Crystal	Symmetry	Case	Functional	Remark	Result
amorphous oxide of Ga and Zn in the atomic ratio 1:1	-	O atom (bonded to 1 Ga and 3 Zn; 2.97 Å from the defect) at interstitial H (charge -1; as H on metal; nearest metals Zn at 1.6 Å, Zn at 1.8 Å, Ga at 2.8 Å, Zn at 2.9 Å and Zn at 2.9 Å)	r²SCAN	not checked against measurements; a learned potential made the glass; usually not the lowest form at this charge; without the cell's charged background, about 0.2 eV higher per unit of positive charge; with the core hole its sign may differ	initial-state O 1s core-level binding energy shift relative to the O average in the defect-free film -0.09 eV; O 1s binding energy shift in the initial-state approximation, relative to the same atom without the defect -0.38 eV
amorphous In-Ga-Zn-O (In:Ga:Zn = 2:3:1)	-	O atom (bonded to 2 Ga; 2.79 Å from the defect) at an O vacancy holding one H (charge -1; as H on metal; the missing O was bonded to 2 In, 1 Ga and 1 Zn; nearest metals In at 2.1 Å, Zn at 2.1 Å, Ga at 2.3 Å, In at 2.9 Å and Ga at 3.4 Å)	r²SCAN	not checked against measurements; a learned potential made the glass; it may ionize in a larger cell; metals trap two of the electrons, and in HSE06 such forms are almost never as stable as charge +1; without the cell's charged background, about 0.2 eV higher per unit of positive charge; with the core hole its sign may differ	initial-state O 1s core-level binding energy shift relative to the O average in the defect-free film -0.46 eV; O 1s binding energy shift in the initial-state approximation, relative to the same atom without the defect 0.17 eV
amorphous GeSe network	-	one H2 molecule	transition-state theory on r2SCAN+rVV10	not checked against measurements; a learned potential made the glass; uncertain by an order of magnitude or more; a real film may be far more permeable; in some cells the top is approximate, as no saddle converged, or a lower path may be missing	lg P at 25 °C (permeability P in mol/(m·s·Pa), dilute permeant, median over 5 cells) -26.6; lg P at 200 °C (permeability P in mol/(m·s·Pa), dilute permeant, median over 5 cells) -21.5; lg P at 400 °C (permeability P in mol/(m·s·Pa), dilute permeant, median over 5 cells) -18.8
originally bare monoclinic HfO2(-111) to which HBr has been added at 0.8 per nm²	-	recoil ejection of HfBr from the surface, kick along the outward normal to the group HfBr as a whole with ligands that it shared with its neighbours, which has 6 Hf-O and 2 Br-Hf bonds to the surface and whose Hf lies 2.03 Å below the highest atom, 1.31 nm² cell at 0 K, one trajectory after a recoil of 22.89 eV, the departing fragment being the kicked atoms with any ligands that hung on them, less any that have broken away	r2SCAN molecular dynamics	-	fragment magnetic moment from atomic-sphere integration, t = 13.3 fs 0.00 μ_B; fragment magnetic moment from atomic-sphere integration, t = 26.8 fs 0.00 μ_B; fragment magnetic moment from atomic-sphere integration, t = 40.3 fs 0.00 μ_B; fragment magnetic moment from atomic-sphere integration, t = 56.8 fs 0.00 μ_B; fragment magnetic moment from atomic-sphere integration, t = 74.8 fs 0.00 μ_B; fragment magnetic moment from atomic-sphere integration, t = 94.3 fs 0.00 μ_B
a-InGaZnO4 surface at a coverage of 6.9 OH/nm²	-	loss peak (mostly the Si-H stretch of SiH2 bonded to N and O; the lower in wavenumber of 2 such) in the infrared difference spectrum (after less before, reacting groups only, field normal to the surface, 20 cm-1 line width) of the step O-H* + O-SiH2(NHtBu)* → (O)2SiH2* + tBuNH2 (earlier: SiH2(NHtBu)2 binds at O-H and loses NHtBu as tBuNH2), 1.2 nm² cell	r2SCAN+rVV10	not checked against measurements; one small patch, and a learned potential made the glass; the product may have lower forms	lost infrared intensity, normalised to one cell and quoted for a single line of matching height 34 km/mol
dissociation of adsorbed O2 into 2 adsorbed O on Ru(10-15) precovered with 2.4 N,N'-dimethylacetamidinate per nm²	-	1.69 nm² cell, Me-amd: N,N'-dimethylacetamidinate	rev-vdW-DF2	this method missed its lab check on clean surfaces' barriers; an adsorbed state may be short-lived; it may split as it lands	Ea from the adsorbed reactant 0.01 eV
rock-salt AlN co-doped with 4.17 at.% Li and 8.33 at.% Hf (cation basis)	-	stress-free, one quasi-random Al42Hf4Li2N48 cell	DFT-LDA	the same calculation in r2SCAN+rVV10 missed its lab check	energy above the wurtzite phase 132.2 meV per formula unit
EtOH adsorbed on α-cristobalite SiO2(101) with 4.9 OCH3 per nm²	-	coverage 0.61 per nm², intact	ωB97M-V//r2SCAN+rVV10	not checked against measurements; distant slab atoms move, so it may depend on the cell's size	adsorption energy (negative if bound) -0.54 eV
amorphous Hf2Si2O5N2 network	-	reaction Si-O + H2 → Si-H + H-O of one molecule with one Si-O bond, at one 1.66 Å bond picked as typical, with the attacked Si bonded to 2 O and 2 N, and the leaving O to 1 Si and 2 Hf at angles of 92° and 97° to the bond, before the molecule comes	r2SCAN+rVV10	a learned potential made the glass	q_Bader(attacked Si) 3.14 e; AIM charge on the departing oxygen atom -1.48 e
rock-salt MgO with 1 Li for Mg and 1 F for O in 16 formula units	-	lowest arrangement found, stress-free, space group I4mm, pseudocubic axes a ≤ b ≤ c, single domain at 0 K and fixed strain	GGA-PBEsol	the same calculation in r2SCAN+rVV10 missed its lab check; r2SCAN+rVV10 misses the rise in permittivity seen in real (Be,Mg)O films	isotropic average of the static dielectric tensor 10.3; total (electronic + ionic) dielectric constant along a 9.84; total (electronic + ionic) dielectric constant along b 10.5; εc(0) 10.5
antipolar orthorhombic Pbca Hf0.5Zr0.5O2 with a barium cation fraction of 3.12% and a compensating oxygen-vacancy concentration of 1.56% of O sites	-	clamped to the polar phase's (001) plane at -1% biaxial strain, in its own lowest orientation, one quasi-random Zr16Hf15BaO63 cell	HSE06 on r2SCAN+rVV10 geometries	not checked against measurements	highest occupied electronic level measured from that of the polar Pca2_1 film, with energies lined up at the anions -0.10 eV; conduction-band-minimum shift from the polar Pca21 film's value, anion-aligned 0.00 eV
Ga on Ti's site in amorphous Ti42Si8N50	-	mean over sites	PBEsol on r2SCAN geometries	not checked against measurements; a learned potential made the glass	formation energy of the substitutional atom, bulk Ga and Ti references 2.89 eV
wurtzite gallium mononitride	-	B_{Ga}-Sc_{Ga}, charge 0, atom: N with 1 B at 1.61 Å, 2 Ga at 1.98 Å and 1 Sc at 2.10 Å, 1.6 Å from the defect	PBEsol ΔSCF on r2SCAN geometries	such values missed their lab check	N 1s core-level binding energy shift from the defect-free crystal -0.25 eV
amorphous Ta2O5 with 4.7 OH per nm²	-	O atom (in C6H15O3Ti; bonded to C and Ti; one of 2 alike) of the adsorbed product of the step O-Ti(OiPr)3* + H2O → O-Ti(OH)(OiPr)2* + iPrOH (earlier: Ti(OiPr)4 binds at O-H and loses OiPr as iPrOH), coverage 0.79 per nm²	PBEsol ΔSCF on r2SCAN+rVV10 geometries	its lab check passed, but had no case like this; one small patch, and a learned potential made the glass; the surface is metastable, as it has a lower form; the product may have lower forms	O 1s binding energy (referenced to the vacuum level of the adsorbate-free surface, calibrated to one measured line) 535.65 eV; O 1s chemical shift referenced to the substrate's own O 1s line 0.31 eV
amorphous oxide of In and Ga in the atomic ratio 2:1	-	In atom (bonded to 5 O; to 6 O without the defect; 2.69 Å from the defect) at interstitial H (charge -1; as H on metal; nearest metals In at 1.7 Å, In at 2.7 Å, In at 2.9 Å, In at 3.3 Å and In at 3.4 Å)	HSE06 on r2SCAN geometries	such values missed their lab check, which had only other elements; a learned potential made the glass; usually not the lowest form at this charge; includes a lasting rearrangement of the glass	¹¹⁵In NQCC (C_Q) -206 MHz
hexagonal lanthanum(III) oxide	P-3m1	point defect Ge_{La}, charge 0, spin 1/2, about C3v symmetry, nucleus: La with 7 O at 2.35 to 2.67 Å, 3.48 Å from the atom with the most spin, mean of 3 alike	HSE	this charge is never the stable one; the isotropic part lacks core polarization	smallest-magnitude principal value of the ¹³⁹La hyperfine tensor 14.7 MHz; principal ¹³⁹La hyperfine coupling of second-largest magnitude 15.2 MHz; lanthanum-139 principal hyperfine constant Azz (largest in magnitude) 17.0 MHz
bixbyite yttrium(III) oxide	-	N_{O}-N_{O}, charge +1, spin 1/2, about C2 symmetry, nucleus: N with 1 N at 1.38 Å and 3 Y at 2.27 to 2.48 Å, part of the defect and with the most spin, mean of 2 alike	PBEsol on HSE06 geometries	-	isotropic part of the nitrogen-14 hyperfine tensor 6.88 MHz; nitrogen-14 anisotropic hyperfine parameter (A∥ − a)/2 19.9 MHz; ¹⁴N quadrupole coupling constant e²qQ/h -3.96 MHz; Voronoi atomic spin population ρ 0.424 electrons
uncovered (110) face of copper	-	C atom (in C2H6N; bonded to 3 H and N; one of 2 alike) of the adsorbed product of the step SiMe3(NMe2) → SiMe3* + NMe2*, coverage 0.93 per nm²	RPBE ΔSCF on r2SCAN+rVV10 geometries	its lab check passed, but had no case like this; the product may have lower forms	C 1s binding energy (referenced to the Fermi level, calibrated to one measured line) 284.91 eV
reaction Hf(MeCp)(CH3)* → Hf(MeCp)* + CH3* on Hf/N-terminated HfN(100)	-	-	RPBE//rev-vdW-DF2	-	Ea from the adsorbed reactant 0.99 eV
amorphous In-Ga oxide (In:Ga = 1:5)	-	In atom (neighbours O at 2.08, 2.09, 2.15, 2.23, 2.38 and 2.40 Å; nearest metal Ga at 2.96 Å; 6.86 Å from the defect) at an O vacancy holding one H (charge 0; as H on metal; the missing O was bonded to 3 Ga; nearest metals Ga at 2.1 Å, Ga at 2.3 Å, Ga at 2.5 Å, Ga at 3.2 Å and In at 3.4 Å)	r²SCAN	a learned potential made the glass; this form is never the stable one in HSE06	local s spin magnetization inside the PAW sphere 0.002 electrons; p-electron spin moment of the atom within its PAW sphere 0.000 electrons; nd↑ − nd↓ in the atom's PAW sphere 0.000 electrons
2H-aluminium nitride	-	Be_{Al}-H_{i}, in its lowest form at each charge	DD-r2SCAN	not checked against measurements	algebraically smallest eigenvalue of Pij, the elastic dipole tensor, in the 0 charge state (positive if the crystal expands) -3.5 eV; intermediate principal elastic dipole component, charge 0 (sign convention: positive = expansive) -3.5 eV; largest eigenvalue of the defect force-dipole tensor at charge 0 (positive when the defect expands the lattice) 6.0 eV
first transition state in the aqueous cleavage of the Si-O bond of Si(CH3)(OH)2-OSiH3 (a cluster model of a low-k organosilicate) by water	-	no further explicit waters, etchant at 1 mol/L, associative path; at this point: Si-O forms	ωB97M-V/SMD//B3LYP-D4	-	Wiberg bond order between the central Si and the leaving O 0.60; IAO charge on the central Si atom 1.80 e; net atomic charge of the leaving O from IAO population analysis -1.03 e; Wiberg bond index of the forming Si–O bond 0.32
adsorbed CH3CCHC(CH3)O on Al-terminated NiAl(100)	-	-	optB88-vdW//rev-vdW-DF2	the same calculation in rev-vdW-DF2 missed its lab check	ΔEf (vs. CH4(g), H2O(g), H2(g)) 2.37 eV
reaction of HF with GaCl2(H2O)–OGa(OH)2(H2O) (model compound for Ga2O3) that cleaves the Ga–O linkage in aqueous solution	-	3 further explicit waters, etchant at 1 mol/L, a path on which the metal first binds the new group	PBE0-D3(BJ)/SMD//B3LYP-D4	this method missed its lab check; includes the metal's uptake of water; the metal may hold too few waters; forms with a further bridge, which can be much lower, were left out	ΔG(separated reactants → reactant complex) at 25 °C 1.7 kJ/mol; Gibbs free energy change at 25 °C from the separated reactants to transition state 1 (Ga-F bond-forming step) 25.7 kJ/mol; free energy at 25 °C of the intermediate with the bond unbroken and a new non-aqua ligand on the metal centre, relative to the isolated reactants -22.7 kJ/mol; free energy of the second transition state (Ga–O bond breaking) relative to the isolated reactants at 25 °C 13.7 kJ/mol; product-complex free energy at 25 °C, referenced to the free reactants -12.4 kJ/mol